Simulation summary

ZrO2 (Pca21) was studied in r2SCAN, where its valence-band separation E_v1 − E_v2 equals 0.07 eV.
Rb4OTe (Cmcm) was studied in r2SCAN+rVV10, where its valence-band separation E_v1 − E_v2 equals 0.00 eV.
Ac2BiH3 (C2/m) was studied in r2SCAN, where its valence-band separation E_v1 − E_v2 equals 0.02 eV.
Within r2SCAN, thortveitite-type Ca2As2O7 (C2/m) is found to have a valence-band separation E_v1 − E_v2 of 0.04 eV.
Within r2SCAN, CdCN2 (R-3m) is found to have a valence-band separation E_v1 − E_v2 of 0.00 eV.
Within r2SCAN, BiSF (P6_3mc) is found to have a valence-band separation E_v1 − E_v2 of 1.36 eV.
Within r2SCAN, Cs3Mg2HgF9 (P-3m1) is found to have a valence-band separation E_v1 − E_v2 of 0.00 eV.
C13H15BrF4N2 (Cc) was studied in r2SCAN+rVV10, where its valence-band separation E_v1 − E_v2 equals 0.00 eV.
Within r2SCAN+rVV10, KDy(C2O4)(SO4)·H2O (P2_1/c) is found to have a valence-band separation E_v1 − E_v2 of 0.00 eV.
Within r2SCAN+rVV10, PbGe2I6 (R-3m) is found to have a valence-band separation E_v1 − E_v2 of 0.01 eV.
K2MgHgF6 (Fm-3m) was studied in r2SCAN, where its valence-band separation E_v1 − E_v2 equals 0.00 eV.
Within r2SCAN, langbeinite-type K2Zn2(SO4)3 is found to have a valence-band separation E_v1 − E_v2 of 0.00 eV.
Within r2SCAN+rVV10, RbKMoSe4 (P2_1/m) is found to have a valence-band separation E_v1 − E_v2 of 0.01 eV.
C13H18N6O (P-1) was studied in r2SCAN+rVV10, where its valence-band separation E_v1 − E_v2 equals 0.19 eV.
Within r2SCAN+rVV10, Cs4Al2S5 (P-1) is found to have a valence-band separation E_v1 − E_v2 of 0.00 eV.
TlIn(SeO4)2 (C2/m) was studied in r2SCAN, where its valence-band separation E_v1 − E_v2 equals 0.29 eV.
Within r2SCAN, BeSiAsP (I2_12_12_1) is found to have a valence-band separation E_v1 − E_v2 of 0.00 eV.
MgTlSb (Pnma) was studied in r2SCAN+rVV10, where its valence-band separation E_v1 − E_v2 equals 0.20 eV.
Within r2SCAN+rVV10, C14H8AuFeN7 (C2/m) is found to have a valence-band separation E_v1 − E_v2 of 0.05 eV.
Li2TlAgCl6 (R3) was studied in r2SCAN, where its valence-band separation E_v1 − E_v2 equals 0.00 eV.
KNaSO4 (P3m1) was studied in r2SCAN, where its valence-band separation E_v1 − E_v2 equals 0.00 eV.
PmHICl (R3m) was studied in r2SCAN+rVV10, where its valence-band separation E_v1 − E_v2 equals 0.00 eV.
Ba2Hg(BO3)2 (C2/m) was studied in r2SCAN, where its valence-band separation E_v1 − E_v2 equals 0.42 eV.
Within r2SCAN+rVV10, CeMgI6 (P-31m) is found to have a valence-band separation E_v1 − E_v2 of 0.43 eV.